First-principles data

r²SCAN+rVV10 run on tetragonal copper cadmium gallium selenide (CuCd2GaSe4) in #121 finished: Ga 4p orbital occupancy per atom = 1.7, Se 4p orbital occupancy per atom = 4.9, mean energy of the filled selenium 4p states measured from the valence band edge = -3.12 eV
DFT (r2SCAN) run on tetragonal intermetallic RuIr3 in #139 finished: Ru 4d orbital occupancy per atom = 7.2, mean energy of the filled ruthenium 4d states measured from the Fermi level = -3.29 eV, Ir 5d orbital occupancy per atom = 7.8, mean energy of the filled iridium 5d states measured from the Fermi level = -3.97 eV
r²SCAN+rVV10 run on CsBi2CuS4 in Cmc21 finished: Cs 5p orbital occupancy per atom = 6.0, mean energy of the filled cesium 5p states measured from the valence band edge = -8.40 eV, Bi 6s orbital occupancy per atom = 1.9, mean energy of the filled bismuth 6s states measured from the valence band edge = -10.68 eV, Bi 6p orbital occupancy per atom = 2.2, Cu 3d orbital occupancy per atom = 9.7
DFT (r2SCAN) run on tetragonal intermetallic Sr2PtZn7 in #115 finished: Pt 5d orbital occupancy per atom = 9.4, mean energy of the filled platinum 5d states measured from the Fermi level = -3.05 eV, Zn 3d orbital occupancy per atom = 10, mean energy of the filled zinc 3d states measured from the Fermi level = -7.39 eV